Simulation summary

## PbAl2O4 (lead aluminum oxide) (Ama2, #40)
G0W0 from r2SCAN (with r2SCAN's spin-orbit coupling added) results
computed minimum direct band gap (G0W0+SOC): 6.07 eV
computed energy of the minimum direct gap above E_g in G₀W₀ with SO coupling: 0.00 eV

## IrPt intermetallic (R-3m, #166)
r2SCAN+D4 results
magnetic moment per atom: 0.00 μB per atom

## Y3ZnN (Pm-3m)
DFT-PBEsol results
B_0: 89 GPa

## Y3Al4 intermetallic (Immm, #71)
DFT-PBEsol results
density: 3.98 g cm⁻³
energy relative to competing phases: 36 meV atom⁻¹
total density of states (TDOS) at E_F: 0.85 per eV per atom

## PdSeS (P212121, #19)
r2SCAN+rVV10 results
magnetic moment per atom: 0.00 μB per atom

## HfGeTe4 (Cmc21, #36), (010) face
band alignment in G0W0 (on r2SCAN's bands) results
ionization energy (G0W0): 5.18 eV
electron affinity from one-shot GW: 4.42 eV
G0W0 valence band offset (hole barrier) from InP at the most stable surface: -0.81 eV
minimum carrier injection barrier from InP in G0W0: -0.81 eV
G0W0 conduction band offset relative to InP for the most stable surface: 0.11 eV

## Nb2NiSi2 (niobium nickel silicide) (Immm, #71)
RPBE results
remark: −0.78 eV on another face
RPBE adsorption energy of H: -0.46 eV

## Mg12Cd4Te15S (R3m, #160)
HSEsol results
volume: 32.6 Å³/atom

## TiTaN3 (titanium tantalum nitride) (Pnma, #62)
DFT-HSE06 results
lowest antisite pair formation energy: -0.18 eV

## AgAlTe2 (silver aluminum telluride) (I-42d, #122)
r2SCAN+rVV10 results
G: 17 GPa
tensile modulus: 46 GPa

## Ru3Si (ruthenium silicide) (P4/mmm, #123), neutral Ru monovacancy
r2SCAN with the RPA's correction results
RPA-corrected E_f(V_Ru): 1.99 eV

## ZrTa2Al4 (I4/mmm)
DFT-r2SCAN results
average formation energy E_f for a vacancy set: 2.70 eV

## BaSrLaBiO6 (P-1, #2), (11-2) face
DFT-r2SCAN results
surface energy γ: 0.98 J m-2

## CaMg28CoCr2O32 (Fmm2, #42)
DFT-HSE06 results
density: 3.81 g cm⁻³
energy relative to competing phases: 60 meV atom⁻¹

## Zn8AlO5(BO3)2(OH)3 (C2, #5)
r2SCANh results
volume: 12.1 Å³/atom

## Al5As3Se3 (Pmm2)
DFT-r2SCAN results
formation energy from the elements: -0.79 eV atom⁻¹